First-principles data

Within r2SCAN+rVV10, the band of the O-H stretch of weakly hydrogen-bonded OH bonded to Si (the lower in wavenumber of 2 such; 2 modes per cell) at the reacting site before the step Mo(CO)6 → Mo(CO)5* + CO on α-cristobalite SiO₂(101) surface with 4.9 single silanol groups per nm² (computational cell 1.6 nm² in area) is found to have an average interatomic distance in the bonds that stretch of 0.968 Å, a Cartesian interatomic force constant along the bond of 47.1 eV/Å² and a H-bond contact distance between H and O of 2.30 Å.